Simulation summary

Al2GaAs3 (space group P3m1, #156), neutral As-site vacancy (VAs) (next to 1 Al and 3 Ga), relative to the pure elements, supercell of 24 atoms
functional: PBEsol
defect formation energy: 3.1 eV